First-principles data

## In-Ga-Zn oxide (amorphous, 1:2:1 metal atomic ratio), O atom (neighbours Ga at 1.86 Å (which has 4 O), Ga at 1.88 Å (4 O), Zn at 2.08 Å (4 O)), no defects, quench no. 5, restructured to lower energy, spectral broadening 1 eV, energy calibration based on the experimental peak position of ZnO
r2SCAN with half a core hole results
remark: not checked against measurements; a learned potential made the glass
O K-edge XANES peak height (absolute cross section, peak 1 of 3): 1.29 Mb
σ_peak (O K-edge, 2nd of 3 peaks): 1.06 Mb
σ_abs at the 3rd of 3 O K-edge peaks: 0.44 Mb

## a-InZnO (In:Zn = 2:1), O atom (neighbours Zn at 1.98 Å (which has 4 O), In at 2.11 Å (5 O), In at 2.16 Å (5 O), In at 2.22 Å (5 O)), defect-free quenched configuration #4, spectral broadening 1 eV, measured ZnO peak used as the energy calibration standard
LAK with a full core hole on r2SCAN geometries results
remark: not checked against measurements; a learned potential made the glass
O K-edge XANES peak height (absolute cross section, peak 1 of 2): 1.34 Mb
σ_peak (O K-edge, 2nd of 2 peaks): 0.75 Mb

## In-Ga-Zn oxide (amorphous, 2:1:3 metal atomic ratio), O atom (neighbours Ga at 1.90 Å (which has 4 O), Zn at 2.04 Å (4 O), Zn at 2.19 Å (4 O), In at 2.21 Å (5 O); 2.19 Å from the defect) at an O vacancy (charge 0; the missing O was bonded to 3 In and 1 Zn; nearest metals In at 2.2 Å, In at 2.3 Å, Zn at 2.4 Å, Zn at 3.2 Å and Zn at 3.2 Å), 1 eV broadening applied, energy calibrant: measured ZnO peak
r2SCAN with half a core hole results
remark: not checked against measurements; a learned potential made the glass; it may ionize in a larger cell; includes a lasting rearrangement of the glass
O K-edge XANES peak height (absolute cross section, peak 1 of 2): 1.24 Mb
σ_peak (O K-edge, 2nd of 2 peaks): 0.45 Mb

## a-InGaO (In:Ga = 1:5), O atom (neighbours Ga at 1.84 Å (which has 5 O), Ga at 1.98 Å (5 O), In at 2.07 Å (6 O)), defect-free quenched configuration #1, spectral broadening 1 eV, measured ZnO peak used as the energy calibration standard
r2SCAN with a full core hole results
remark: not checked against measurements; a learned potential made the glass
O K-edge XANES peak height (absolute cross section, peak 1 of 4): 1.00 Mb
σ_peak (O K-edge, 2nd of 4 peaks): 0.72 Mb
σ_abs at the 3rd of 4 O K-edge peaks: 0.78 Mb
O K-edge XAS peak cross-section (peak 4 of 4): 0.75 Mb

## amorphous In2O3, O atom (neighbours In at 2.12 Å (which has 6 O), In at 2.14 Å (6 O), In at 2.16 Å (5 O)), defect-free, quenched sample 6, 1 eV broadening, energy scale calibrated to ZnO's measured peak
r2SCAN with a full core hole results
remark: not checked against measurements; a learned potential made the glass
O K-edge XANES peak height (absolute cross section, peak 1 of 2): 1.04 Mb
σ_peak (O K-edge, 2nd of 2 peaks): 0.84 Mb

## a-GaZnO (Ga:Zn = 2:1), O atom (neighbours Ga at 1.84 Å (which has 4 O), Ga at 1.85 Å (5 O), Zn at 2.09 Å (4 O)), defect-free quenched configuration #4, spectral broadening 1 eV, measured ZnO peak used as the energy calibration standard
LAK with a full core hole on r2SCAN geometries results
remark: not checked against measurements; a learned potential made the glass
O K-edge XANES peak height (absolute cross section, peak 1 of 3): 1.06 Mb
σ_peak (O K-edge, 2nd of 3 peaks): 0.70 Mb
σ_abs at the 3rd of 3 O K-edge peaks: 0.46 Mb

## a-InGaO (In:Ga = 1:2), O atom (neighbours Ga at 2.03 Å (which has 5 O), In at 2.08 Å (5 O), In at 2.11 Å (6 O), Ga at 2.12 Å (6 O)), defect-free quenched configuration #2, spectral broadening 1 eV, measured ZnO peak used as the energy calibration standard
r2SCAN with half a core hole results
remark: not checked against measurements; a learned potential made the glass
O K-edge XANES peak height (absolute cross section, peak 1 of 2): 0.96 Mb
σ_peak (O K-edge, 2nd of 2 peaks): 1.16 Mb

## amorphous InGaZnO4 (cooled at 270 K/ps), O atom (of a hydroxyl; neighbours Ga at 1.88 Å (which has 4 O), In at 2.24 Å (6 O), Zn at 2.25 Å (5 O); H at 1.001 Å; 1.0 Å from the defect) at interstitial H (charge +1; as a hydroxyl; nearest metals Ga at 2.3 Å, Ga at 2.7 Å, Zn at 2.7 Å, In at 2.8 Å and Zn at 3.0 Å), 1 eV broadening, energy scale calibrated to ZnO's measured peak
LAK with a full core hole on r2SCAN geometries results
remark: not checked against measurements; a learned potential made the glass
O K-edge XANES peak height (absolute cross section, peak 1 of 3): 0.95 Mb
σ_peak (O K-edge, 2nd of 3 peaks): 1.55 Mb
σ_abs at the 3rd of 3 O K-edge peaks: 0.80 Mb

## In-Ga-Zn oxide (amorphous, 10:1:1 metal atomic ratio), O atom (neighbours Ga at 1.94 Å (which has 5 O), In at 2.06 Å (5 O), In at 2.11 Å (6 O)), no defects, quench no. 4, restructured to lower energy, spectral broadening 1 eV, energy calibration based on the experimental peak position of ZnO
r2SCAN with half a core hole results
remark: not checked against measurements; a learned potential made the glass
O K-edge XANES peak height (absolute cross section, peak 1 of 2): 1.06 Mb
σ_peak (O K-edge, 2nd of 2 peaks): 0.98 Mb

## a-InZnO (In:Zn = 1:5), O atom (neighbours Zn at 1.96 Å (which has 4 O), Zn at 1.99 Å (4 O), In at 2.12 Å (5 O), Zn at 2.19 Å (5 O)), no defects, quench no. 1, restructured to lower energy, spectral broadening 1 eV, energy calibration based on the experimental peak position of ZnO
LAK with a full core hole on r2SCAN geometries results
remark: not checked against measurements; a learned potential made the glass
O K-edge XANES peak height (absolute cross section, peak 1 of 3): 0.98 Mb
σ_peak (O K-edge, 2nd of 3 peaks): 0.84 Mb
σ_abs at the 3rd of 3 O K-edge peaks: 0.37 Mb

## a-GaZnO (Ga:Zn = 1:5), O atom (neighbours Ga at 1.92 Å (which has 4 O), Zn at 1.93 Å (4 O), Zn at 2.10 Å (4 O), Zn at 2.13 Å (4 O)), defect-free quenched configuration #5, spectral broadening 1 eV, measured ZnO peak used as the energy calibration standard
r2SCAN with a full core hole results
remark: not checked against measurements; a learned potential made the glass
O K-edge XANES peak height (absolute cross section, peak 1 of 3): 1.08 Mb
σ_peak (O K-edge, 2nd of 3 peaks): 1.01 Mb
σ_abs at the 3rd of 3 O K-edge peaks: 0.51 Mb

## In-Ga-Zn oxide (amorphous, 1:1:4 metal atomic ratio), O atom (neighbours Ga at 1.86 Å (which has 4 O), Zn at 1.95 Å (4 O), Zn at 1.95 Å (4 O)), defect-free quenched configuration #5, spectral broadening 1 eV, measured ZnO peak used as the energy calibration standard
r2SCAN with a full core hole results
remark: not checked against measurements; a learned potential made the glass
O K-edge XANES peak height (absolute cross section, peak 1 of 2): 0.99 Mb
σ_peak (O K-edge, 2nd of 2 peaks): 1.04 Mb